Calculations on Cd2Hg6S5Te3 (space group P3m1, no. 156) with r²SCAN (remark: doubtful) yield a ΔHf of -0.28 eV/atom.

Calculations on Rh7Si (space group Fm-3m, no. 225) with GGA-PBEsol yield a ΔHf of -0.22 eV/atom.

With MACE-MPA-0 (machine-learned potential), we obtain for BiSbTe3 (space group C2/m, no. 12) (remark: doubtful: it includes the strain energy of another functional's geometry) a ΔHf of -0.15 eV/atom.

With GGA-PBEsol, we obtain for SrBiFeSnO6 (space group R3, no. 146) (remark: not the ground state) a ΔHf of -1.75 eV/atom.

Calculations on K3CrO4 (space group I-42m, no. 121) with GGA-PBEsol yield a ΔHf of -1.86 eV/atom.

Calculations on Zr6CuBi2 (space group P-62m, no. 189) with r²SCAN yield a ΔHf of -0.38 eV/atom.

Calculations on GeSe (space group F-43m, no. 216) with HSE (remark: doubtful: it includes the strain energy of another functional's geometry) yield a ΔHf of 0.13 eV/atom. Experimentally, GeSe (Pnma) has a formation enthalpy of -50.3 kJ/mol (298.15 K, fluorine combustion calorimetry).

Calculations on Mg4ZnSe5 (space group R3m) with vdW-DF2 yield a ΔHf of -1.34 eV/atom.

Calculations on Ni3Au3Ga2 (space group Pmmm) with HSE yield a ΔHf of -0.17 eV/atom.

With PET-MAD-S 1.6 (machine-learned potential), we obtain for Li2Sn2Se3 (space group C2/m, no. 12) a ΔHf of -0.83 eV/atom.

Calculations on BiO2 (space group Fm-3m, no. 225) with RPA@r2SCAN yield a ΔHf of -0.90 eV/atom.

Calculations on KInBr3 (space group R3, no. 146) with LDA yield a ΔHf of -1.40 eV/atom.

Calculations on AgSn (space group Pm-3m, no. 221) with GGA-PBEsol yield a ΔHf of 0.07 eV/atom.

With GGA-PBEsol, we obtain for Au2MoO4 (space group Fd-3m, no. 227) a ΔHf of -0.69 eV/atom.

With r²SCAN, we obtain for TaPt6Ga (space group Cmmm, no. 65) a ΔHf of -0.62 eV/atom.

Calculations on HfNbVTe6 (space group P3m1, no. 156) with r2SCAN+rVV10 yield a ΔHf of -0.62 eV/atom.